Calculated properties

monoclinic Ga2Al2NAs3 in Cm
functional: DFT-PBE
mass density: 4.451 g/cm^3
nearest-neighbor distance averaged over all atoms: 2.213 Å
lattice parameter along the a axis: 12.68 Å
cell length b: 3.872 Å
lattice parameter c: 6.685 Å
conventional unit-cell parameter β: 100.7 deg

Hg2Sb2Te5 in P-3m1, P-3m1 order with 43% unlike pairs
functional: DFT-PBEsol
mass density: 8.090 g/cm^3
nearest-neighbor distance averaged over all atoms: 3.008 Å
lattice parameter along the a axis: 4.344 Å
lattice parameter c: 32.22 Å